silicon carbide (#156), at p = 7.5 GPa | hybrid DFT (HSE06) | computed lowest direct bandgap 3.931 eV; vs observed: SiC (3C, F-43m) at ambient pressure: smallest direct gap 6.0 eV (298 K)
Sr2ZnN2 (#139), +0.75% equibiaxial strain in (001) | HSE06@PBE | computed lowest direct bandgap 1.762 eV
tetragonal silicon disulfide (#122), keeping the GeS2 lattice | AM05 | computed lowest direct bandgap 3.103 eV
RbO (#194) | PBE0@PBE | computed lowest direct bandgap 5.023 eV